DFT results

Task: estimate the r²SCAN+SOC result for the (10$\bar{1}$0) surface plane of Cs$_4$RbCuSb$_2$ in No. 166 (9.1 Å film) (remark: doubtful: it includes the strain energy of another functional's geometry).
Answer: γ$_{surf}$ 0.3 J/m2

Q: What does r²SCAN give for the (100) surface of InGa2P3 in C2 (17.7 Å film)?
A: The γ$_{surf}$ is 0.8 J/m2.

Task: estimate the vdW-DF-C09 result for the (0001) surface plane of CrIr$_3$ in No. 194 (4.3 Å film) (remark: doubtful: it includes the strain energy of another functional's geometry).
Answer: γ$_{surf}$ 3.5 J/m2

Task: estimate the MS1 result for the (0001) surface plane of Pd in No. 166 (13.6 Å film).
Answer: γ$_{surf}$ 1.4 J/m2
As measured, Pd (fcc, Fm-3m) has a mean surface energy of 2.1 J/m².

Q: What does vdW-DF3-opt1 give for the (100) surface plane of SrPdAuAs$_2$ in No. 129 (8.9 Å film) (remark: doubtful: it includes the strain energy of another functional's geometry)?
A: The γ$_{surf}$ is 0.9 J/m2.

Q: What does PBEsol give for the (100) surface plane of SrS$_3$ in No. 113 (6.7 Å film)?
A: The γ$_{surf}$ is 0.4 J/m2.

Q: What does PBEsol give for the (010) surface plane of AcLaS$_4$ in No. 8 (10.3 Å film)?
A: The γ$_{surf}$ is 0.6 J/m2.

Q: What does r²SCAN+rVV10 give for the (10$\bar{1}$0) surface plane of NiAs-type AlP in No. 194 (9.3 Å film) (remark: doubtful: it includes the strain energy of another functional's geometry)?
A: The γ$_{surf}$ is 1.4 J/m2.

Task: estimate the SCAN result for the (10$\bar{1}$0) surface plane of Cs$_3$Cl$_2$Br in No. 164 (12.8 Å film) (remark: doubtful: it includes the strain energy of another functional's geometry).
Answer: γ$_{surf}$ 0.3 J/m2

Q: What does r²SCAN give for the (100) surface plane of CoPTe in No. 29 (11.6 Å film)?
A: The γ$_{surf}$ is 0.9 J/m2.

Task: estimate the HISS result for the (0001) surface of IrZn2Ge in P63/mmc (12.3 Å film) (remark: doubtful: it includes the strain energy of another functional's geometry).
Answer: γ$_{surf}$ 1.2 J/m2

Q: What does r²SCAN+D3(BJ)-ATM give for the (11$\bar{2}$0) surface plane of InBiO$_2$ in No. 166 (8.4 Å film)?
A: The γ$_{surf}$ is 1.1 J/m2.

Task: estimate the r²SCAN result for the (110) surface plane of MoPt$_5$Cu$_4$ in No. 123 (3.9 Å film).
Answer: γ$_{surf}$ 2.2 J/m2

Task: estimate the r²SCAN result for the (100) surface of Pb4SnSe5 in C2/m (18.6 Å film).
Answer: γ$_{surf}$ 0.4 J/m2

Task: estimate the HSE06 result for the (11$\bar{2}$0) surface plane of TlAsTe$_2$ in No. 160 (4.2 Å film).
Answer: γ$_{surf}$ 0.1 J/m2

Task: estimate the r²SCAN result for the (001) surface plane of PtGaS in No. 4 (8.4 Å film).
Answer: γ$_{surf}$ 0.7 J/m2

Q: What does r²SCAN give for the (010) surface of Ba2MgAl2As4 in C2/m (4.0 Å film)?
A: The γ$_{surf}$ is 0.5 J/m2.

Q: What does LDA give for the (110) surface plane of MnCoPtGa in No. 216 (4.2 Å film) (remark: doubtful: it includes the strain energy of another functional's geometry)?
A: The γ$_{surf}$ is 2.3 J/m2.

Q: What does HISS give for the (11$\bar{2}$0) surface plane of Ru$_2$Ni$_2$Cu$_3$ in No. 160 (3.9 Å film) (remark: doubtful: it includes the strain energy of another functional's geometry)?
A: The γ$_{surf}$ is 1.3 J/m2.

Q: What does AM05 give for the (11-20) surface of LaNiSi2 in R-3m (5.9 Å film) (remark: doubtful: it includes the strain energy of another functional's geometry)?
A: The γ$_{surf}$ is 1.5 J/m2.

Task: estimate the r²SCAN result for the (110) surface plane of MnCu$_2$Ga in No. 225 (6.2 Å film) (remark: doubtful: it includes the strain energy of another functional's geometry).
Answer: γ$_{surf}$ 1.3 J/m2

Task: estimate the PBEsol result for the (100) surface plane of K$_2$CdGeO$_4$ in No. 82 (11.8 Å film).
Answer: γ$_{surf}$ 0.5 J/m2

Q: What does PET-OMat-S (machine-learned potential) give for the (100) surface plane of Ag$_2$ZnIn in No. 139 (4.1 Å film)?
A: The γ$_{surf}$ is 0.6 J/m2.

Task: estimate the HSE06 result for the (100) surface plane of Sc$_5$GeS$_4$ in No. 87 (8.2 Å film) (remark: doubtful: it includes the strain energy of another functional's geometry).
Answer: γ$_{surf}$ 0.9 J/m2

Q: What does r²SCAN give for the (100) surface plane of YPt$_3$P in No. 107 (4.0 Å film)?
A: The γ$_{surf}$ is 1.4 J/m2.

Q: What does BEEF-vdW give for the (101) surface of Ti4FeRh in P4/mmm (5.7 Å film) (remark: doubtful: it includes the strain energy of another functional's geometry)?
A: The γ$_{surf}$ is 2.3 J/m2.

Task: estimate the r²SCAN result for the (110) surface of V5Pd7 in C2/m (10.3 Å film).
Answer: γ$_{surf}$ 2.3 J/m2

Task: estimate the HSE03 result for the (10$\bar{1}$0) surface plane of Ca$_3$PdIn$_3$Sn$_2$ in No. 189 (19.6 Å film) (remark: doubtful: it includes the strain energy of another functional's geometry).
Answer: γ$_{surf}$ 0.8 J/m2

Task: estimate the PBEsol result for the (100) surface plane of Au$_8$Al in No. 12 (4.4 Å film).
Answer: γ$_{surf}$ 1.2 J/m2

Q: What does BEEF-vdW give for the (110) surface of Ge4C in C2/m (14.4 Å film) (remark: doubtful: it includes the strain energy of another functional's geometry)?
A: The γ$_{surf}$ is 0.8 J/m2.

Task: estimate the r²SCAN result for the (100) surface plane of Cs$_2$CuMnCl$_6$ in No. 139 (7.2 Å film).
Answer: γ$_{surf}$ 0.2 J/m2

Q: What does HISS give for the (001) surface plane of Zr$_2$CoGe in No. 11 (13.7 Å film) (remark: doubtful: it includes the strain energy of another functional's geometry)?
A: The γ$_{surf}$ is 1.8 J/m2.